Computed values

orthorhombic CuS5Sr2Zr (Cmc21) by DFT (r2SCAN) -> resistivity times mean free path along worst axis 873 ×10⁻¹⁶ Ω m²
monoclinic Mo7V5 (C2/m) by DFT (r2SCAN) -> resistivity times mean free path along worst axis 8.93 ×10⁻¹⁶ Ω m²
tetragonal LaMg2Rh2 (I4/mmm) by DFT (r2SCAN) -> resistivity times mean free path along worst axis 22.5 ×10⁻¹⁶ Ω m²
tetragonal Al2Co2Fe2IrNi (P-4m2) by DFT (r2SCAN) -> resistivity times mean free path along worst axis 15.9 ×10⁻¹⁶ Ω m², spin polarisation of current 91 %
Zr5NiAs3 (P63/mcm) by DFT (r2SCAN) -> resistivity times mean free path along worst axis 35.0 ×10⁻¹⁶ Ω m²
monoclinic Al5GaZn4 (C2/m) by DFT (r2SCAN) -> resistivity times mean free path along worst axis 7.69 ×10⁻¹⁶ Ω m²
tetragonal HfPt9Sc2 (P4/mmm) by DFT (r2SCAN) -> resistivity times mean free path along worst axis 15.8 ×10⁻¹⁶ Ω m²
La2MgRh3As4 (P-4m2) by DFT (r2SCAN) -> resistivity times mean free path along worst axis 34.2 ×10⁻¹⁶ Ω m²
tetragonal Hf2Hg (I4/mmm) by DFT (r2SCAN) -> resistivity times mean free path along worst axis 23.9 ×10⁻¹⁶ Ω m²
Cu2GeTe3 (Fdd2) by r²SCAN+rVV10 -> resistivity times mean free path along worst axis 434 ×10⁻¹⁶ Ω m²
orthorhombic Ag2Yb (Imma) by DFT (r2SCAN) -> resistivity times mean free path along worst axis 21.1 ×10⁻¹⁶ Ω m²
Fe4Ge (I4/m) by DFT (r2SCAN) -> resistivity times mean free path along worst axis 11.3 ×10⁻¹⁶ Ω m², spin polarisation of current 71 %